| Crystal | Case | Theory | Remark | Minimum Sc-O distance from the solute [Å] | Minimum Sc-Cu distance from the solute [Å] | Atoms-in-molecules (AIM) charge of the Sc solute atom [e] | V_Voronoi of the Sc solute [Å^3] |
|---|---|---|---|---|---|---|---|
| Sc segregant at the Al-terminated Cu(111)/α-Al2O3(0001) coincidence interface | most favorable segregation site, 1 solute per 0.72 nm², supercell with 13:4 surface cells, rotation angle 13.9°, in-plane strains in Al2O3 of -4.2% and -4.2% | r2SCAN | an idealized interface, with no sites tried inside the Al2O3 | 2.00 | 2.41 | 1.83 | 12.6 |